At the r²SCAN+rVV10 level, a single adatom of Ir at a step of type A (square microfacet) on Cu(111) (remark: this method missed its lab check on metal adatoms; the adatom is metastable, as it's lower once it enters or rearranges the surface) shows an E$_{ad}$ at the lower side of the step edge (isolated-atom reference, negative = stable) of -5.714 eV.
According to r²SCAN+rVV10, a single adatom of Ta at a step of type A (square microfacet) on Ru(0001) (remark: this method missed its lab check on metal adatoms; the slab's magnetism may be an artefact) has an E$_{ad}$ at the lower side of the step edge (isolated-atom reference, negative = stable) of -9.069 eV.
According to RPBE, Rh/Rh(111), single adatom at an A-type step with alternating Rh and Cu edge atoms (remark: the same calculation in r2SCAN+rVV10 missed its lab check on metal adatoms; the added element's arrangement is assumed) has an E$_{ad}$ at the lower side of the step edge (isolated-atom reference, negative = stable) of -4.582 eV.